| formula | system | method | mean length of its O-Ga bonds to the surface (before the kick) [Å] | Bader partial charge on the recoil oxygen atom before it is kicked [e] | average Bader charge on the bonded Ga neighbours prior to recoil [e] |
|---|---|---|---|---|---|
| rearranged form of bare β-Ga2O3(010) | recoil ejection of O from the surface, T = 0 K, cell area A = 1.37 nm², outward recoil ⊥ surface, outermost O bound to 2 substrate Ga atoms | r²SCAN | 1.83 | -1.18 | 1.87 |